DFT-r2SCAN gives trigonal RbPbTlBr₆ in P312, trigonal a mean clamped-ion dielectric constant of 3.419 and an orientationally averaged refractive index in the long-wavelength limit of 1.849. DFT-PBEsol predicts that trigonal Pb₃SSeTe in P3m1, trigonal (remark: doubtful) has a mean clamped-ion dielectric constant of 8.524 and an orientationally averaged refractive index in the long-wavelength limit of 2.920.